Calculated properties

PBE+D3 gives the (010) face of Hg2ZnTe3 (Imm2) (film thickness 6.9 Å) a conduction band minimum below the vacuum level of 3.48 eV.
LDA predicts that the (010) surface of Ga2AlAs3 (Imm2) (18.1 Å film) has a conduction band minimum below the vacuum level of 4.46 eV.
LDA gives an atomically thin sheet of SnBiSbTe4 (C2/m) (1-layer-thick film) a conduction band minimum below the vacuum level of 4.58 eV.
LDA gives the (11-20) face of PbZnSSe (P3m1) (film thickness 5.9 Å) (remark: doubtful: the cells may differ in a second way, such as a distortion that only some of them made, so their differences needn't come from the stated change) a conduction band minimum below the vacuum level of 3.88 eV.